Calculated properties

With HSE06 hybrid DFT, we obtain for C on La's site in hexagonal La2O3 (P-3m1) (remark: C_La can rearrange into a lower defect; the host may rearrange around C_La(+3)) an E(+4/+3) - E_VBM of 0.37 eV and an E_CBM - E(+4/+3) of 4.94 eV.
Calculations on a magnesium atom occupying a copper lattice site (Mg(Cu)) in Cu2CdSnSe2S2 (No. 42) with HSE06 hybrid DFT yield an E(+1/0) - E_VBM of 0.86 eV and an E_CBM - E(+1/0) of 0.00 eV.
With HSE06 hybrid DFT, we obtain for a tantalum interstitial defect (Ta(i)) in rutile TiO2 (No. 136) an E(+5/+4) - E_VBM of 3.02 eV and an E_CBM - E(+5/+4) of 0.38 eV.
Calculations on a chlorine atom occupying a selenium lattice site (Cl(Se)) in In4Se3 (No. 58) (4g site at (0.34, 0.42, 0)) with r²SCAN+rVV10 with HSE06 band edges yield an E(+1/0) - E_VBM of 0.59 eV and an E_CBM - E(+1/0) of 0.00 eV.